When AgAl3O5 (C2/m) is calculated with r²SCAN, the density is 4.70 g/cm³, the energy above competing phases is 85 meV/atom and the cohesive energy is 5.82 eV/atom.

When Rb2HgP (R-3m) is calculated with r²SCAN, the density is 4.61 g/cm³, the energy above competing phases is 34 meV/atom and the cohesive energy is 1.74 eV/atom.

When Ga5C4 (P-1) is calculated with r²SCAN, the density is 4.58 g/cm³, the energy above competing phases is 69 meV/atom, the cohesive energy is 4.89 eV/atom and the states at Fermi level is 0.14 per eV per atom.

We ran r²SCAN on CaFe8As24 (Pm-3) and found that its density is 6.60 g/cm³, its energy above competing phases is 19 meV/atom, its cohesive energy is 3.45 eV/atom and its states at Fermi level is 0.35 per eV per atom.

We ran r²SCAN on InNbWN4 (C2) and found that its density is 8.49 g/cm³, its energy above competing phases is 71 meV/atom and its cohesive energy is 5.70 eV/atom.

When La2MgGeO6 (Fdd2) is calculated with r²SCAN, the density is 6.63 g/cm³, the energy above competing phases is 46 meV/atom and the cohesive energy is 6.11 eV/atom.

When Ac2Co3O9 (I23) is calculated with r²SCAN, the density is 7.31 g/cm³, the energy above competing phases is 41 meV/atom and the cohesive energy is 5.38 eV/atom.

When Sr2LuMn2FeO9 (P-3c1) is calculated with r2SCAN+U, the density is 6.60 g/cm³ and the energy above competing phases is 33 meV/atom.

We ran r²SCAN on Fe6NiRh4Ga (P2/m) and found that its density is 9.39 g/cm³, its energy above competing phases is 47 meV/atom, its cohesive energy is 5.02 eV/atom and its states at Fermi level is 0.73 per eV per atom.

We ran r²SCAN on Co2PdPtGe2 (P4mm) and found that its density is 11.39 g/cm³, its energy above competing phases is 115 meV/atom, its cohesive energy is 4.70 eV/atom and its states at Fermi level is 0.27 per eV per atom.

When Ca2MnAsO6 (Cc) is calculated with r²SCAN, the density is 4.68 g/cm³, the energy above competing phases is 100 meV/atom and the cohesive energy is 5.11 eV/atom.

We ran r2SCAN+rVV10 on Pd3InAs3 (Cmc21) and found that its density is 8.56 g/cm³, its energy above competing phases is 72 meV/atom, its cohesive energy is 3.97 eV/atom and its states at Fermi level is 0.29 per eV per atom.

When Hf2SnO5 (P-1) is calculated with r2SCAN+rVV10, the density is 8.69 g/cm³, the energy above competing phases is 61 meV/atom and the cohesive energy is 7.09 eV/atom.

We ran r²SCAN on NbGe6 (Cmcm) and found that its density is 6.27 g/cm³, its energy above competing phases is 122 meV/atom, its cohesive energy is 4.26 eV/atom and its states at Fermi level is 0.24 per eV per atom.

We ran r2SCAN+rVV10 on AuSiNS (P4/nnc) and found that its density is 6.63 g/cm³, its energy above competing phases is 146 meV/atom and its cohesive energy is 4.73 eV/atom.

When Ni2SiO4 (nickel orthosilicate) (Fd-3m) is calculated with r2SCAN+U, the density is 5.32 g/cm³ and the energy above competing phases is -7 meV/atom. Experiment gives it a density of 5.348 g/cm³ (γ (spinel), 296 K, X-ray diffraction).

When Hf2Ti3Co2Pd13 (P4/mmm) is calculated with r²SCAN, the density is 11.26 g/cm³, the energy above competing phases is 24 meV/atom, the cohesive energy is 5.14 eV/atom and the states at Fermi level is 0.20 per eV per atom.

We ran r²SCAN on NaNbO3 (sodium niobate) (Pbcm) and found that its density is 3.85 g/cm³, its energy above competing phases is 136 meV/atom and its cohesive energy is 5.81 eV/atom. As measured, NaNbO3 (orthorhombic, Pbcm) has a density of 4.55 g/cm³.

When Cu5Si2 (Ibam) is calculated with r²SCAN, the density is 7.32 g/cm³, the energy above competing phases is 34 meV/atom, the cohesive energy is 4.15 eV/atom and the states at Fermi level is 0.27 per eV per atom.

We ran r²SCAN on K2VO(SeO4)2 (Cc) and found that its density is 3.26 g/cm³, its energy above competing phases is 49 meV/atom and its cohesive energy is 4.16 eV/atom.

We ran r2SCAN+U on HgSc5Cr5F30 (I-4) and found that its density is 3.43 g/cm³ and its energy above competing phases is 47 meV/atom.

We ran r²SCAN on Y2MoN3 (C2/m) and found that its density is 6.78 g/cm³, its energy above competing phases is 19 meV/atom, its cohesive energy is 6.22 eV/atom and its states at Fermi level is 0.06 per eV per atom.

We ran r²SCAN on Co3Ir (P6_3/mmc) and found that its density is 13.00 g/cm³, its energy above competing phases is 16 meV/atom, its cohesive energy is 5.31 eV/atom and its states at Fermi level is 0.76 per eV per atom.

When Ti3AuSb5 (P4/mbm) is calculated with r2SCAN+rVV10, the density is 8.32 g/cm³, the energy above competing phases is 128 meV/atom, the cohesive energy is 3.95 eV/atom and the states at Fermi level is 0.46 per eV per atom.